gaseous SiCl2(NHMe2), name: dichloro(dimethylamine)silicon
functional: binary-encounter-Bethe (BEB) theory on G0W0 levels//ωB97X-D3(BJ)
remark: not checked against measurements
total electron-impact ionization cross section Q_ion(70 eV): 19.3 Å²
total electron-impact ionization cross section Q_ion(100 eV): 18.4 Å²
total electron-impact ionization cross section Q_ion(200 eV): 14.1 Å²
total electron-impact ionization cross section Q_ion(500 eV): 8.07 Å²
total electron-impact ionization cross section Q_ion(1000 eV): 4.84 Å²